Calculated properties

formula; symmetry; case; method; remark; E_b(solute–vacancy), with E_b > 0 for attraction [eV]
TiSi; Pnma, no. 62; scandium diffusion by exchange with a vacancy, replacing titanium, paired with a titanium vacancy, with b < c < a; DFT-r2SCAN; not checked against measurements; 0.03
IrAl; Pm-3m, no. 221; gold diffusion by exchange with a vacancy, substituting for Ir, as a complex with a vacant Ir site; RPBE on r2SCAN geometries; not checked against measurements; 0.00
RuAl; Pm-3m; Cr migration by the vacancy mechanism, on Ru's site, paired with a vacancy of Ru; RPBE on r2SCAN geometries; not checked against measurements; 0.04
ZrC; Fm-3m, no. 225; palladium diffusion by exchange with a vacancy, substituting for Zr, as a complex with a vacant Zr site; DFT-r2SCAN; not checked against measurements; 2.45
OsAl; Pm-3m; Fe migration by the vacancy mechanism, on Al's site, paired with a vacancy of Al; DFT-r2SCAN; "not checked against measurements; in the lowest pair an atom of Os has filled the Al vacancy and left its own site empty"; 0.00
NbAl3; I4/mmm, no. 139; germanium diffusion by exchange with a vacancy, substituting for Al, as a complex with a vacant Al site; RPBE on r2SCAN geometries; not checked against measurements; 0.36
NbB2; P6/mmm; Si migration by the vacancy mechanism, on Nb's site, paired with a vacancy of Nb; optB86b-vdW on r2SCAN geometries; "not checked against measurements; a structure wasn't relaxed in its final electronic state"; 0.40
Pd2Si; P-62m, no. 189; calcium diffusion by exchange with a vacancy, substituting for Pd, as a complex with a vacant Pd site; DFT-r2SCAN; "not checked against measurements; the host rearranges differently round the pair and the lone vacancy"; 0.33
TaN; P-62m, no. 189; titanium diffusion by exchange with a vacancy, substituting for Ta, as a complex with a vacant Ta site; optB86b-vdW on r2SCAN geometries; "not checked against measurements; may not be converged with the cell's size"; -0.19
Ti5Si3; P6_3/mcm, no. 193; germanium diffusion by exchange with a vacancy, Ge substituting for Ti together with an Ti vacancy as the initial state, whose lowest-energy solute-vacancy complex places Ge on an Si site; DFT-r2SCAN; "not checked against measurements; the host rearranges differently round the pair and the lone vacancy"; 0.34
Mo3Si; Pm-3n; Ti migration by the vacancy mechanism, on Mo's site, paired with a vacancy of Mo; PBEsol on r2SCAN geometries; not checked against measurements; -0.04
ScAl; Pm-3m, no. 221; vanadium diffusion by exchange with a vacancy, substituting for Sc, as a complex with a vacant Sc site; optB86b-vdW on r2SCAN geometries; not checked against measurements; 0.18
WC; P-6m2, no. 187; gold diffusion by exchange with a vacancy, substituting for C, as a complex with a vacant C site; optB86b-vdW on r2SCAN geometries; "not checked against measurements; the host rearranges differently round the pair and the lone vacancy"; 0.87
Ti3SiC2; P6_3/mmc, no. 194; rhenium diffusion by exchange with a vacancy, substituting for Si, as a complex with a vacant Si site; RPBE on r2SCAN geometries; not checked against measurements; 0.01
W2C; P-31m, no. 162; germanium diffusion by exchange with a vacancy, substituting for W, as a complex with a vacant W site; RPBE on r2SCAN geometries; not checked against measurements; 1.33
MoC; P-6m2; Ga migration by the vacancy mechanism, on C's site, paired with a vacancy of C; PBEsol on r2SCAN geometries; not checked against measurements; 0.32
VN; P-6m2; Ca migration by the vacancy mechanism, on V's site, paired with a vacancy of V; DFT-r2SCAN; "not checked against measurements; a structure wasn't relaxed in its final electronic state"; 0.82
Ru2Al3; I4/mmm, no. 139; hafnium diffusion by exchange with a vacancy, Hf substituting for Ru together with an Ru vacancy as the initial state, whose lowest-energy solute-vacancy complex places Hf on an Al site; DFT-r2SCAN; "not checked against measurements; the host rearranges differently round the pair and the lone vacancy"; 0.28
Ni2Si; Pnma, no. 62; rhodium diffusion by exchange with a vacancy, Ni-substitutional, in a pair with V_Ni, axes chosen so that c > a > b; DFT-r2SCAN; not checked against measurements; 0.14
TiN; Fm-3m, no. 225; hafnium diffusion by exchange with a vacancy, substituting for Ti, as a complex with a vacant Ti site; RPBE on r2SCAN geometries; not checked against measurements; 0.15
TaSi2; P6222; Os migration by the vacancy mechanism, on Ta's site, paired with a vacancy of Ta; PBEsol on r2SCAN geometries; not checked against measurements; 0.38
V2N; P-31m, no. 162; antimony diffusion by exchange with a vacancy, substituting for V, as a complex with a vacant V site; DFT-r2SCAN; "not checked against measurements; the host rearranges differently round the pair and the lone vacancy"; 2.25
TaC; Fm-3m, no. 225; gallium diffusion by exchange with a vacancy, substituting for C, as a complex with a vacant C site; DFT-r2SCAN; not checked against measurements; 0.13
MoP; P-6m2; Au migration by the vacancy mechanism, on P's site, paired with a vacancy of P; RPBE on r2SCAN geometries; not checked against measurements; 0.07
CoSi2; Fm-3m, no. 225; indium diffusion by exchange with a vacancy, substituting for Si, as a complex with a vacant Si site; optB86b-vdW on r2SCAN geometries; "not checked against measurements; may not be converged with the cell's size; the host rearranges differently round the pair and the lone vacancy"; 0.50
RuTi; Pm-3m, no. 221; scandium diffusion by exchange with a vacancy, substituting for Ti, as a complex with a vacant Ti site; DFT-r2SCAN; not checked against measurements; -0.07
Nb2N; P-31m, no. 162; rhodium diffusion by exchange with a vacancy, substituting for Nb, as a complex with a vacant Nb site; DFT-r2SCAN; not checked against measurements; 0.49
TiC; Fm-3m, no. 225; antimony diffusion by exchange with a vacancy, substituting for Ti, as a complex with a vacant Ti site; optB86b-vdW on r2SCAN geometries; not checked against measurements; 1.74
Mo2C; Pbcn, no. 60; niobium diffusion by exchange with a vacancy, substituting for Mo, with an Mo vacancy partner, cell setting a < c < b; optB86b-vdW on r2SCAN geometries; not checked against measurements; 0.02
RuSi; Pm-3m; Fe migration by the vacancy mechanism, on Si's site, paired with a vacancy of Si; RPBE on r2SCAN geometries; not checked against measurements; -0.04
Ni3Si; Pm-3m, no. 221; sodium diffusion by exchange with a vacancy, substituting for Ni, as a complex with a vacant Ni site; RPBE on r2SCAN geometries; not checked against measurements; 0.54
RhAl; Pm-3m, no. 221; niobium diffusion by exchange with a vacancy, substituting for Rh, as a complex with a vacant Rh site; DFT-r2SCAN; not checked against measurements; 0.13